Computed values

the gas-phase ion-pair formation e⁻ + IrCp(N2) → Ir(N2)⁺ + Cp⁻ + e⁻
functional: B2GP-PLYP-D3(BJ)//ωB97X-D3(BJ)
remark: not checked against measurements
0 K thermochemical threshold energy: 10.17 eV

gas-phase dissociative electron attachment e⁻ + SnCl2(NMe3) → SnCl(NMe3) + Cl⁻
functional: r2SCAN-D4//ωB97X-D3(BJ)
remark: not checked against measurements
0 K thermochemical threshold energy: 0.61 eV